Simulation summary

Calculations on Li2PdSb (F-43m, #216) (r2SCAN structure) with r2SCAN + Boltzmann transport with a constant mean free path (remark: this method missed its lab check) yield an ordinary weak-field Hall coefficient at 295 K (negative if electron-like) of 2.55 ×10⁻¹⁰ m³/C.
Calculations on Heusler Ni2NbAl (r2SCAN structure) with HSE06 + Boltzmann transport with a constant relaxation time (remark: the same calculation in r2SCAN missed its lab check on Hall coefficients for a constant mean free path; the lattice has imaginary phonons at 295 K in one or more functionals) yield an ordinary weak-field Hall coefficient at 295 K (negative if electron-like) of 1.93 ×10⁻¹⁰ m³/C.
Calculations on cubic NiAs2 (r2SCAN structure) with r2SCAN with spin–orbit coupling + Boltzmann transport with a constant relaxation time (remark: the same calculation in r2SCAN missed its lab check on Hall coefficients for a constant mean free path) yield an ordinary weak-field Hall coefficient at 295 K (negative if electron-like) of 18.8 ×10⁻¹⁰ m³/C.
Calculations on RuSb (Pnma, #62) (r2SCAN structure, axes b < a < c) with PBEsol + Boltzmann transport with a constant mean free path (remark: the same calculation in r2SCAN missed its lab check; a component's sign depends on the scattering that is assumed) yield an ordinary weak-field Hall coefficient at 295 K (negative if electron-like) (field along a) of 3.07 ×10⁻¹⁰ m³/C, an ordinary weak-field Hall coefficient at 295 K (negative if electron-like) (field along b) of 0.403 ×10⁻¹⁰ m³/C, an ordinary weak-field Hall coefficient at 295 K (negative if electron-like) (field along c) of 1.53 ×10⁻¹⁰ m³/C and an ordinary weak-field Hall coefficient at 295 K (negative if electron-like) (averaged over directions) of 1.67 ×10⁻¹⁰ m³/C.
With r2SCAN + Boltzmann transport with a constant mean free path, we obtain for Y2Ni12P7 (P-6, #174) (r2SCAN structure) (remark: this method missed its lab check; so anisotropic that a polycrystal's value can lie far from the mean) an ordinary weak-field Hall coefficient at 295 K (negative if electron-like) (field along a) of 2.08 ×10⁻¹⁰ m³/C, an ordinary weak-field Hall coefficient at 295 K (negative if electron-like) (field along c) of 7.14 ×10⁻¹⁰ m³/C and an ordinary weak-field Hall coefficient at 295 K (negative if electron-like) (averaged over directions) of 3.77 ×10⁻¹⁰ m³/C.
With r2SCAN with spin–orbit coupling + Boltzmann transport with a constant relaxation time, we obtain for BaPt (P63/mmc, #194) (r2SCAN structure) (remark: the same calculation in r2SCAN missed its lab check on Hall coefficients for a constant mean free path; a component's sign depends on the scattering that is assumed) an ordinary weak-field Hall coefficient at 295 K (negative if electron-like) (field along a) of 21.9 ×10⁻¹⁰ m³/C, an ordinary weak-field Hall coefficient at 295 K (negative if electron-like) (field along c) of 9.46 ×10⁻¹⁰ m³/C and an ordinary weak-field Hall coefficient at 295 K (negative if electron-like) (averaged over directions) of 17.7 ×10⁻¹⁰ m³/C.
Calculations on Ni13Ga9 (C2/m, #12) (r2SCAN structure, axes b < c < a) with PBEsol + Boltzmann transport with a constant mean free path (remark: the same calculation in r2SCAN missed its lab check) yield an ordinary weak-field Hall coefficient at 295 K (negative if electron-like) (averaged over directions) of -0.237 ×10⁻¹⁰ m³/C.
Calculations on AuBe5 (F-43m) (r2SCAN structure) with r2SCAN + Boltzmann transport with a constant relaxation time (remark: this method missed its lab check on Hall coefficients for a constant mean free path) yield an ordinary weak-field Hall coefficient at 295 K (negative if electron-like) of -1.15 ×10⁻¹⁰ m³/C.
With PBEsol + Boltzmann transport with electron-phonon scattering, we obtain for Ba2N (R-3m, #166) (remark: the same calculation in r2SCAN missed its lab check on Hall coefficients for a constant mean free path; without dispersion, so weakly bound layers or chains may lie too far apart; so anisotropic that a polycrystal's value can lie far from the mean) an ordinary weak-field Hall coefficient at 295 K (negative if electron-like) (field along a) of -9.11 ×10⁻¹⁰ m³/C, an ordinary weak-field Hall coefficient at 295 K (negative if electron-like) (field along c) of -7.60 ×10⁻¹⁰ m³/C, an ordinary weak-field Hall coefficient at 295 K (negative if electron-like) (averaged over directions) of -8.61 ×10⁻¹⁰ m³/C and a phonon-limited Hall mobility at 295 K (from the means over directions) of 7.7 cm²/(V s).
With r2SCAN with spin–orbit coupling + Boltzmann transport with a constant relaxation time, we obtain for α-Ta2C (P-3m1, #164) (r2SCAN structure) (remark: the same calculation in r2SCAN missed its lab check on Hall coefficients for a constant mean free path) an ordinary weak-field Hall coefficient at 295 K (negative if electron-like) (field along a) of -44.7 ×10⁻¹⁰ m³/C, an ordinary weak-field Hall coefficient at 295 K (negative if electron-like) (field along c) of -30.7 ×10⁻¹⁰ m³/C and an ordinary weak-field Hall coefficient at 295 K (negative if electron-like) (averaged over directions) of -40.0 ×10⁻¹⁰ m³/C.
Calculations on FeSi-type ReSi (r2SCAN structure) with r2SCAN with spin–orbit coupling + Boltzmann transport with a constant relaxation time (remark: the same calculation in r2SCAN missed its lab check on Hall coefficients for a constant mean free path; the mean Hall coefficient's sign depends on the scattering that is assumed) yield an ordinary weak-field Hall coefficient at 295 K (negative if electron-like) of 0.169 ×10⁻¹⁰ m³/C.
Calculations on Ti2Ni2In (P42/mnm) (r2SCAN structure) with r2SCAN + Boltzmann transport with a constant mean free path (remark: this method missed its lab check; so anisotropic that a polycrystal's value can lie far from the mean) yield an ordinary weak-field Hall coefficient at 295 K (negative if electron-like) (field along a) of 4.56 ×10⁻¹⁰ m³/C, an ordinary weak-field Hall coefficient at 295 K (negative if electron-like) (field along c) of 6.58 ×10⁻¹⁰ m³/C and an ordinary weak-field Hall coefficient at 295 K (negative if electron-like) (averaged over directions) of 5.24 ×10⁻¹⁰ m³/C.
With r2SCAN with spin–orbit coupling + Boltzmann transport with a constant relaxation time, we obtain for PbPt2O4 (P-1, #2) (r2SCAN structure, axes a < b < c) (remark: the same calculation in r2SCAN missed its lab check on Hall coefficients for a constant mean free path; so anisotropic that a polycrystal's value can lie far from the mean) an ordinary weak-field Hall coefficient at 295 K (negative if electron-like) (averaged over directions) of -1.60 ×10⁻¹⁰ m³/C.
With LAK + Boltzmann transport with a constant relaxation time, we obtain for BaAu5 (P6/mmm, #191) (r2SCAN structure) (remark: the same calculation in r2SCAN missed its lab check on Hall coefficients for a constant mean free path; a component's sign depends on the scattering that is assumed; so anisotropic that a polycrystal's value can lie far from the mean) an ordinary weak-field Hall coefficient at 295 K (negative if electron-like) (field along a) of -0.303 ×10⁻¹⁰ m³/C, an ordinary weak-field Hall coefficient at 295 K (negative if electron-like) (field along c) of -4.34 ×10⁻¹⁰ m³/C and an ordinary weak-field Hall coefficient at 295 K (negative if electron-like) (averaged over directions) of -1.65 ×10⁻¹⁰ m³/C.
Calculations on ZrGa (I41/amd, #141) (r2SCAN structure) with PBEsol + Boltzmann transport with a constant relaxation time (remark: the same calculation in r2SCAN missed its lab check on Hall coefficients for a constant mean free path; the mean Hall coefficient's sign depends on the scattering that is assumed; so anisotropic that a polycrystal's value can lie far from the mean) yield an ordinary weak-field Hall coefficient at 295 K (negative if electron-like) (field along a) of 0.317 ×10⁻¹⁰ m³/C, an ordinary weak-field Hall coefficient at 295 K (negative if electron-like) (field along c) of 0.969 ×10⁻¹⁰ m³/C and an ordinary weak-field Hall coefficient at 295 K (negative if electron-like) (averaged over directions) of 0.534 ×10⁻¹⁰ m³/C.
Calculations on Ba3Pt4Al4 (Cmcm) (r2SCAN structure, axes b < a < c) with LAK + Boltzmann transport with a constant relaxation time (remark: the same calculation in r2SCAN missed its lab check on Hall coefficients for a constant mean free path) yield an ordinary weak-field Hall coefficient at 295 K (negative if electron-like) (field along a) of -8.02 ×10⁻¹⁰ m³/C, an ordinary weak-field Hall coefficient at 295 K (negative if electron-like) (field along b) of -9.41 ×10⁻¹⁰ m³/C, an ordinary weak-field Hall coefficient at 295 K (negative if electron-like) (field along c) of 1.29 ×10⁻¹⁰ m³/C and an ordinary weak-field Hall coefficient at 295 K (negative if electron-like) (averaged over directions) of -5.38 ×10⁻¹⁰ m³/C.